Computed values

| compound | symmetry | case | theory | remark | result |
|---|---|---|---|---|---|
| baddeleyite (zirconium(IV) oxide) | - | point defect Si_Zr, charge -1, spin 1/2, about C1 symmetry, nucleus: O with 1 Si at 1.66 Å and 2 Zr at 2.13 to 2.22 Å, 1.66 Å from the atom with the most spin | r²SCAN on HSE06 geometries | in a test radical the isotropic part was over 25% off the all-electron value | isotropic ¹⁷O hyperfine coupling a -63.8 MHz; axial ¹⁷O hyperfine coupling b (A∥ = a + 2b) -8.38 MHz |
| GaN(0001), with H on three in four of the top Ga atoms | - | surface Ga atom (bonded to 3 N; 0.5 Å below the surface's top heavy atom; one of 3 alike) | HSE06 ΔSCF on r²SCAN+rVV10 geometries | its lab check passed, but had no case like this; the slab has an unscreened polarization field; the slab's own field lowers the top's lines by roughly 0.2 eV against the substrate's | core-level Ga 2p3/2 binding-energy shift (relative to the substrate's own line) 0.70 eV |
| elementary step CNH* → NH* + C* on Al₃Ta(110) with Al termination | - | - | harmonic transition-state theory on RPBE//rev-vdW-DF2 | - | log10 of the forward rate constant in s⁻¹ (200 °C) 3.5; log10 of the forward rate constant in s⁻¹ (300 °C) 5.1; log10 of the forward rate constant in s⁻¹ (400 °C) 6.2; log10 of the backward rate constant in s⁻¹ (300 °C, per site at unit coverages) 1.4 |
| amorphous Al₂O₃ with a surface fluorine density of 7.2 nm⁻² | - | surface O atom (bonded to 2 Al; 1.9 Å below the adsorbate-free surface's top heavy atom) beside intact adsorbed InMe3, adsorbate coverage of 0.90 per nm² | r²SCAN ΔSCF on r²SCAN+rVV10 geometries | its lab check passed, but had no case like this; one small patch, and a learned potential made the glass; the surface is metastable, as it has a lower form; at best metastable, as a reacted form is lower; a bond of the surface opens | core-level O 1s binding energy (from the vacuum level of the adsorbate-free surface, calibrated to one measured line) 536.19 eV; core-level O 1s binding-energy shift (relative to the substrate's own line) -1.53 eV; initial-state part of the O 1s shift (relative to the substrate's own line) -1.76 eV; final-state (screening) part of the O 1s shift (relative to the substrate's own line) 0.23 eV |
| SiH₄/MoSi₂(10-11) (hexagonal phase, Si termination) | - | - | detailed balance with unit sticking on rev-vdW-DF2 | this method missed its lab check on binding energies | log10 of the desorption rate constant in s⁻¹ (200 °C) 11.4; log10 of the desorption rate constant in s⁻¹ (300 °C) 11.6; log10 of the desorption rate constant in s⁻¹ (400 °C) 11.7 |
| an isolated pair of neutral As and Se atoms | - | lowest electronic state found, the interaction energy over the bare nuclei's repulsion | scalar-relativistic r²SCAN | not checked against measurements | screening function (1.2 Å apart) 0.00380; screening function (1.3 Å apart) 0.00259; screening function (1.4 Å apart) 0.00167; screening function (1.5 Å apart) 0.000983; screening function (1.6 Å apart) 0.000480; screening function (1.8 Å apart) -0.000132 |
| adlayer of Cp on Ni-terminated δ-Ni2Si(100) (axes b < a < c) | - | 1.57 nm² of surface per periodic cell | r²SCAN+rVV10//rev-vdW-DF2 | not checked against measurements | mean formation energy per adsorbate (0.6 per nm², against CH4(g) and H2(g)) 5.11 eV; mean formation energy per adsorbate (1.3 per nm², against CH4(g) and H2(g)) 5.07 eV; mean formation energy per adsorbate (1.9 per nm², against CH4(g) and H2(g)) 5.09 eV; mean formation energy per adsorbate (2.5 per nm², against CH4(g) and H2(g)) 5.34 eV; mean formation energy per adsorbate (3.2 per nm², against CH4(g) and H2(g)) 5.59 eV; mean formation energy per adsorbate (3.8 per nm², against CH4(g) and H2(g)) 5.89 eV |
| gaseous TaF4(OSiMe3) | - | name: tetrafluoro(trimethylsiloxo)tantalum | ωB97X-D3(BJ) | - | shortest Ta-F distance (center to ligand) 1.874 Å; longest Ta-F distance (center to ligand) 1.898 Å; Ta-O distance 1.833 Å; smallest F-Ta-F angle 87 degrees; largest F-Ta-F angle 166 degrees; smallest F-Ta-O angle 96 degrees |
| splitting of chemisorbed CH₃CH₂CH₂ into adsorbed CH₃CH₂CH and a hydrogen adatom on Al-terminated RuAl(100) | - | - | RPBE//rev-vdW-DF2 | not checked against measurements | reaction energy (each species adsorbed separately) 0.87 eV |
| Mo growth on Mo(110) by thermal ALD with Mo(C5H5)(CO)2(NO) as the precursor and O₂ followed by CH₃OH as co-reactants | - | doses: 10 Pa for 2 s then 100 Pa for 10 s then 100 Pa for 10 s, with 5 s purges | a mean-field microkinetic model on optB88-vdW//rev-vdW-DF2 (worse than guessing on published processes) | this model missed its lab check; the model has no sink for the precursor's carbon, so any that stays limits growth; saturation is unsure, as dense layers rebuild the surface; no growth of Mo, with solid MoO2 favoured; that may be false, as this functional puts deposition too far uphill | net Mo growth per cycle (100 °C) 0.00 atoms/nm²; net Mo growth per cycle (200 °C) 0.00 atoms/nm² |
| bare Ir(111) surface | - | F atom (bonded to Mo; F-Mo 1.86 Å) of intact adsorbed MoF6, adsorbate coverage of 0.98 per nm² | RPBE ΔSCF on r²SCAN+rVV10 geometries | its lab check passed, but had no case like this; partly dissociated, with a bond stretched by over 18%; a charge-transfer final state, so the main line may lie higher | core-level F 1s binding energy (from the Fermi level, calibrated to one measured line) 682.87 eV |
| cubic BAs | F-43m | S on As's site, in the growth that favours it most, with chemical potentials relative to the elements of -0.73 eV for S and 0 eV for As | r²SCAN with HSE06 band edges | not checked against measurements | formation energy with Fermi level at valence band top (charge +1) 0.85 eV; formation energy with Fermi level at valence band top (charge 0) 2.47 eV; formation energy with Fermi level in mid gap 1.77 eV |